First-principles data

Task: estimate the r2SCAN+rVV10 result for a two-dimensional (2D) nanosheet of tetragonal SnSiTe (P4/nmm) (2 layers).
Answer: theoretical band gap 0.00 eV